When Li2Ni(CO3)2 (P21/c) is calculated with r2SCAN+U, the number of electrons in occupied 3d states per Ni atom is 8.2, the normalized first moment of the occupied Ni 3d projected density of states about the VBM is -2.62 eV, the number of electrons in occupied 2p states per C atom is 1.4, the normalized first moment of the occupied C 2p projected density of states about the VBM is -6.60 eV, the number of electrons in occupied 2p states per O atom is 4.8 and the normalized first moment of the occupied O 2p projected density of states about the VBM is -3.74 eV.

When Li$_3$Tb$_3$ZrS$_8$ (R$\bar{3}$m) is calculated with DFT-r2SCAN (remark: 4f levels left out), the energy above the convex hull is 3 meV atom⁻¹ and the density ρ is 4.35 g cm⁻³.

When CsTlSnSe2 (C2/m) is calculated with r2SCAN + spin-orbit coupling, the r²SCAN bandgap including SOC is 0.85 eV.

When CaLa2MnO6 (R-3) is calculated with r2SCAN+U, the elastic constant C$_{11}$ is 240 GPa, the elastic constant C$_{12}$ is 96.2 GPa, the elastic constant C$_{13}$ is 84.2 GPa, the elastic constant C$_{33}$ is 234 GPa, the elastic constant C$_{44}$ is 47.6 GPa and the elastic constant C$_{14}$ is -26.8 GPa.

We ran DFT-r2SCAN on sillimanite (Al$_2$SiO$_5$) and found that its DOS effective mass m$_d$* of the conduction band is 0.43 m0, its electron effective density of states (Nc) at room temperature is 7.1e+18 per cm³, its gap to the next-higher conduction band is 2.35 eV, its hole effective mass m$_p$* is 3.5 m0, its hole DOS mass m$_{dh}$ is 7.5 m0 and its effective DOS N$_v$ (T = 300 K) is 5.2e+20 per cm³.

When MgP$_2$ (Pna2$_1$) is calculated with DFT-r2SCAN, the shear modulus of elasticity is 24.8 GPa, the Young's modulus (Y) is 65.2 GPa, the ν is 0.31, the density ρ is 2.07 g cm⁻³, the B is 58.6 GPa and the universal anisotropy index A^U is 0.32.

When TaNb$_6$W (P4/mmm) is calculated with DFT-r2SCAN, the nearest-neighbour Nb–Nb distance is 2.82 Å, the d$_{NN}$(Nb–W) is 2.82 Å and the d$_{NN}$(Ta–Nb) is 2.86 Å.

When Mg$_3$Ag$_3$Ga$_8$ (Immm) is calculated with DFT-r2SCAN, the nearest-neighbour Ga–Ga distance is 2.48 Å, the d$_{NN}$(Ag–Ga) is 2.68 Å, the nearest-neighbour Ag–Ag distance is 2.82 Å, the d$_{NN}$(Mg–Ag) is 3.02 Å and the d$_{NN}$(Mg–Ga) is 3.03 Å.

When ordered Cs$_{0.5}$Rb$_{0.5}$Se$_{0.5}$S$_{0.5}$ (P3m1) is calculated with r2SCAN+rVV10, the electron mass m* in the basal (ab) plane is 1.2 m0 and the m$_e$*[001] is 0.19 m0.

When Ba$_2$ZnBi$_2$ (Ibam) is calculated with DFT-HSE06, the calculated band gap E$_g$ is 0.6 eV.

When Ca$_2$Ag$_3$GaSn$_4$ (P$\bar{4}$m2) is calculated with DFT-r2SCAN, the volume is 24 Å^3/atom.

We ran DFT-r2SCAN on SnNb$_5$Se$_8$ (C2/m) and found that its number of electrons in occupied 5s states per Sn atom is 1.9, its centre of gravity of the occupied Sn 5s states with respect to the Fermi energy is -6.86 eV, its number of electrons in occupied 5p states per Sn atom is 1.8, its number of electrons in occupied 4d states per Nb atom is 4.2, its centre of gravity of the occupied Nb 4d states with respect to the Fermi energy is -2.97 eV and its number of electrons in occupied 4p states per Se atom is 4.3.

We ran r2SCAN+rVV10 shifted to the HSE06 gap on YSe2Cl2 (C2/m) and found that its calculated absorption onset relative to the band gap is 1.23 eV, its direct absorption edge (α = 10 μm⁻¹) is 2.91 eV, its direct absorption coefficient at 589 nm is 0.49 per μm and its ideal solar cell efficiency for a 0.5 μm thick absorber with direct absorption only is 8.4 %.

We ran r2SCAN+rVV10 on C₂H₃AgN₄ (C2/c, no. 15) and found that its elastic constant C$_{46}$ is 9.4 GPa.

We ran r2SCAN+rVV10 on TeSe (I4/mmm) and found that its volume is 27 Å^3/atom.

When δ-Ti$_3$Hg is calculated with DFT-r2SCAN, the Ti 3d projected DOS at the Fermi level (states/eV per Ti atom) is 0.71 and the Hg 5d projected DOS at the Fermi level (states/eV per Hg atom) is 0.038.

We ran DFT-r2SCAN on wolframite-type GaTaO4 (P2/c) and found that its electron effective mass along a direction 18° from the reciprocal axis c* is 0.63 m0, its conduction-band effective mass along b is 1.2 m0 and its effective mass m$_n$* for electrons 18° away from the a axis is 1.7 m0.

We ran r2SCAN + spin-orbit coupling on HgCrMoF$_6$ (P$\bar{3}$1c) and found that its MCA constant is 0.97 MJ/m³, its magnetic anisotropy energy (MAE) is 0.59 meV per magnetic atom, its anisotropy field is 6.8 T, its magnetic hardness parameter is 3.10, its theoretical maximum energy product is 25 kJ/m³ and its spin-only magnetisation is 0.36 T.

When Ca$_6$Sn$_2$O (Fm$\bar{3}$m) is calculated with DFT-r2SCAN, the calculated band gap E$_g$ is 0.4 eV.

We ran DFT-r2SCAN on Y$_2$SiSe (I4$_1$/amd) and found that its σ$_{abs}$/V for a small spherical nanoparticle in water at λ = 400–700 nm is 15 μm²/μm³ and its σ$_{abs}$/V for a small spherical nanoparticle in water at λ = 700–1350 nm is 6.9 μm²/μm³.

We ran DFT-r2SCAN on MnPd$_6$Cu$_2$ (C2/m) and found that its mean Bader effective charge Q$_B$ of Mn is 0.94 e, its mean Bader effective charge Q$_B$ of Pd is -0.22 e and its mean Bader effective charge Q$_B$ of Cu is 0.20 e.

When ordered BaMg$_2$Ga$_{1.5}$Al$_{0.5}$ (P$\bar{4}$m2) is calculated with DFT-r2SCAN, the mean imaginary dielectric constant ε₂ due to interband transitions at wavelengths of 800 to 2500 nm is 26.

When C$_6$H$_8$Cu$_2$I$_2$N$_2$ (P$\bar{1}$) is calculated with r2SCAN+rVV10, the shear modulus of elasticity is 6.5 GPa, the Young's modulus (Y) is 17.2 GPa, the ν is 0.32, the density ρ is 3.27 g cm⁻³, the B is 14.6 GPa and the universal anisotropy index A^U is 4.3.

We ran DFT-r2SCAN on Na2TiSb2S6 (C2/m) and found that its electron effective mass is 3.60 m0.